compound, symmetry, case, theory, polycrystalline shear modulus in the Voigt-Reuss-Hill approximation [GPa], Young's modulus (Voigt–Reuss–Hill average) [GPa], stiffness matrix element C11 [GPa], stiffness matrix element C12 [GPa], stiffness matrix element C44 [GPa], Poisson's ratio from the Hill-averaged bulk and shear moduli
cubic GeZrO3, Pm-3m, -, MACE-MPA-0 (machine-learned potential), 39.68, 109.7, 278.2, 94.74, 20.83, 0.383
cubic CaTaO3, Pm-3m, lattice parameters set to SrTaO3 values, MACE-MPA-0 (machine-learned potential), 51.40, 139.5, 321.9, 83.04, 26.86, 0.357